Simulation summary

* α-cristobalite SiO2(101) with 4.9 single silanols per nm², O atom (in C3H7Cl2HfO; bonded to C and Hf) of the adsorbed product of the step O-HfCl3* + iPrOH → O-HfCl2(OiPr)* + HCl (earlier: HfCl4 binds at O-H and loses Cl as HCl), coverage 0.61 per nm²: PBEsol ΔSCF on r2SCAN+rVV10 geometries (remark: not checked against measurements; the product may have lower forms) core-level O 1s binding-energy shift (relative to O bonded to H and C in gaseous iPrOH) -1.45 eV
* a-InGaZnO4 (cooling rate 270 K/ps), O atom (bonded to 1 Ga and 2 Zn; 3.74 Å from the defect) at interstitial H (charge -1; as a hydroxyl; nearest metals Ga at 2.3 Å, Ga at 2.6 Å, In at 2.9 Å, Ga at 2.9 Å and Zn at 3.0 Å): r²SCAN (remark: such values missed their lab check; a learned potential made the glass; metals trap two of the electrons, and in HSE06 such forms are almost never as stable as charge +1; includes a lasting rearrangement of the glass) ¹⁷O NMR quadrupolar coupling parameter C_Q 4.92 MHz, ηQ 0.62
* Ru grown pseudomorphically on Ni(100): RPBE (remark: the same calculation in r2SCAN+rVV10 missed its lab check on wetting) differential formation energy per atom of monolayer 1, unstrained bulk metal reference (wetting if negative) 0.56 eV, ΔEf (ML 2) per atom vs. unstrained bulk metal 0.53 eV, ΔEf (ML 3) per atom vs. unstrained bulk metal 0.38 eV, change in surface free energy from the first ML at 0 K, with the metal chemical potential set to the bulk metal 1.42 J/m², first-layer binding energy per atom with respect to isolated gas-phase atoms (positive if bound) 5.42 eV
* MeOH adsorbed on hydroxylated monoclinic HfO2(-111), with 2.3 terminal OH, 2.3 bridging OH and 2.3 H2O per nm², coverage 0.76 per nm², intact: r2SCAN+rVV10 shortest bond length between an O atom of the adsorbate and an Hf atom of the surface 2.31 Å, largest change in O-H bond length on adsorption 0.017 Å, largest change in C-O bond length on adsorption 0.013 Å, largest change in C-H bond length on adsorption -0.005 Å
* amorphous Ga2O3, O atom (bonded to 3 Ga; 2.59 Å from the defect) at an O vacancy holding two H (charge 0; as two H on metals; the missing O was bonded to 3 Ga; nearest metals Ga at 1.6 Å, Ga at 1.8 Å, Ga at 2.7 Å, Ga at 2.8 Å and Ga at 3.4 Å): LAK on r2SCAN geometries (remark: such values missed their lab check; a learned potential made the glass) ¹⁷O NMR quadrupolar coupling parameter C_Q 6.21 MHz
* HCl on Si(100)-(2×1) with each dimer atom capped by a single H, coverage 0.85 per nm², intact: r2SCAN+rVV10 (remark: not checked against measurements) E_ads (negative for stable adsorption) -0.17 eV
* (2×2)-O_hcp/Ru(0001) at θ_O = 0.25, surface Ru atom (bonded to O and 9 Ru, and to Cl of the adsorbate; 1.1 Å below the adsorbate-free surface's top heavy atom; one of 3 alike) beside adsorbed atomic Cl, coverage 0.99 per nm²: PBEsol ΔSCF on r2SCAN+rVV10 geometries binding energy Eb of the ruthenium 3d5/2 level with respect to the Fermi energy after calibration to one experimental line 280.21 eV, Ru 3d5/2 CLS relative to the substrate component 0.21 eV
* tetragonal rutile SnO2, Cd_Sn: r2SCAN with HSE06 band edges (remark: a further charge may be stable) highest stable defect charge state 0.00 e, lowest stable charge state -2 e